DFT results

| Compound | Symmetry | System | Functional | Result | measured |
|---|---|---|---|---|---|
| Ru2CoAl2 | No. 139 | - | HSE06 | electronic DOS in a window of about ±0.2 eV centered on the Fermi energy 0.249 states/eV per atom; spin polarisation in the vicinity of the Fermi level 12.15 %; highest spin moment of any atom 2.445 μ_B | - |
| ZrSi2 | No. 180 | - | PET-OMat-S (machine-learned potential) | G_H 76.91 GPa; Young's modulus (Voigt–Reuss–Hill average) 190.2 GPa; elastic constant C11 222.5 GPa; elastic constant C12 53.42 GPa; elastic constant C13 65.34 GPa; elastic constant C33 277.4 GPa | ZrSi2 (Cmcm): Young's modulus = 262.82 GPa (293 K) |
| ordered AlSe0.5S0.5 | - | ultrathin sheet | r²SCAN | avg. NN distance r_NN 2.380 Å; thickness t measured between outermost atomic centres 4.766 Å; cell parameter a 3.661 Å; ⟨d_NN⟩ (Al site, 4-fold coordination) 2.431 Å | - |
| Mo16AgAu | No. 12 | in the Ta16AgAu lattice | HSE06 | theoretical band gap 0.0 eV | - |
| PtNiPb2O6 | No. 146 | - | r²SCAN | average volume per atom 12 Å^3/atom | - |
| TiTaNiCu2 | No. 129 | under biaxial strain of -3.6% in the (110) plane | BLYP | average volume per atom 14 Å^3/atom | - |
| YFeB | P4/nmm | - | MS1 | electronic DOS in a window of about ±0.2 eV centered on the Fermi energy 0.503 states/eV per atom; spin polarisation in the vicinity of the Fermi level -7.06 %; highest spin moment of any atom 1.649 μ_B | - |
| MoCo2Pt | No. 123 | - | SevenNet-0 (machine-learned potential) | incompressibility 235 GPa | - |
| V2Co | No. 140 | - | PBEsol | lowest optical-branch frequency at the BZ center (negative for an imaginary mode) 163.4 cm-1 | - |
| Pb5MgSe3Te3 | No. 156 | - | GFN1-xTB (tight binding) | incompressibility 78 GPa | - |
| KInS2 | Pna21 | -1% biaxial strain in the (100) plane | revPBE0 | theoretical band gap 4.0 eV | - |
| Hf3ZrS8 | C2/m | - | HSE06+D3 | theoretical band gap 1.8 eV | - |